{"formula": "6H-perovskite LiBa3Os2O9", "case": "Mössbauer signal from 189Os nuclei", "xc": "r2SCAN", "osmium nuclear quadrupole coupling e²Qq [mm/s]": -3.28, "principal component of the electric field gradient at the osmium site [×10²¹ V/m²]": -4.60, "(Vxx − Vyy)/Vzz at the Os site": 0.00}
{"formula": "TiAuGaAl", "sg": "Pmmm", "xc": "r2SCAN", "principal component of the electric field gradient at the gold site [×10²¹ V/m²]": 19.9, "(Vxx − Vyy)/Vzz at the Au site": 0.42}
{"formula": "ordered Hg0.5Cd0.5Se", "sg": "Pmn21", "xc": "r2SCAN+rVV10", "principal component of the electric field gradient at the mercury site [×10²¹ V/m²]": 0.82, "(Vxx − Vyy)/Vzz at the Hg site": 0.64, "unsigned quadrupole coupling constant (QCC) of Hg [MHz]": 7.70, "highest Hg NQR frequency [MHz]": 4.10}
{"formula": "Na2BO2(OH)", "sg": "Pnma", "case": "300 K", "xc": "r2SCAN", "phonon frequency below which 90% of the heat is carried for a grain size of 100 nm [cm-1]": 239}
{"formula": "Zr2Fe5AlB2", "sg": "Pbam", "xc": "r2SCAN with spin–orbit coupling", "magnetic anisotropy constant K [MJ/m³]": 0.68, "magnetic anisotropy energy (MAE) [meV per magnetic atom]": 0.10}
{"formula": "Pa-3 PtAs2(100) on Imma Zn2SnO4(001) [spinel (100)]", "xc": "r2SCAN+rVV10 with HSE06 band edges", "remark": "this method missed its lab check", "conduction band step from Zn2SnO4 to PtAs2 [eV]": 0.11}
{"formula": "Sr2RuTaO6", "sg": "C2/m", "xc": "r2SCAN", "spin wave stiffness parameter Dsw [meV Å²]": 826, "exchange stiffness constant [pJ/m]": 2.6}
{"formula": "BaRuIrO6", "sg": "P312", "case": "193Ir Mössbauer spectrum", "xc": "r2SCAN", "nuclear quadrupole splitting of Ir [mm/s]": -3.58, "principal component of the electric field gradient at the iridium site [×10²¹ V/m²]": -23.2, "(Vxx − Vyy)/Vzz at the Ir site": 0.00}